Simulation summary

According to DFT-r2SCAN, TaCrN2 in P4/mmm (+4.5% biaxial strain in the (001) plane) has a calculated bandgap of 0.00 eV.

According to DFT-HSE06, a 2D slab of Cl2CrGaS2 has a calculated bandgap of 1.58 eV.

At the DFT-PBE level, rhombohedral BiGaIn2O6 in R3 shows a calculated bandgap of 2.02 eV.

According to DFT-PBE, rhombohedral Ni3Pd4 in R-3m (ISPIN = 1) has a calculated bandgap of 0.00 eV.

According to DFT-PBE, orthorhombic Ca2O9SrTi3 in Amm2 (uniaxially strained by -3% along [100]) has a calculated bandgap of 2.27 eV.

According to HSE06@PBE, rhombohedral O4SiSn in R-3m has a calculated bandgap of 4.48 eV.

According to DFT (LDA), monoclinic Pt3S2Se6Ta in Pm has a calculated bandgap of 0.00 eV.

According to revPBE+D3(BJ), orthorhombic Ag3Cu3Sn2 in Pmm2 (+1.5% (001) biaxial strain) has a calculated bandgap of 0.00 eV.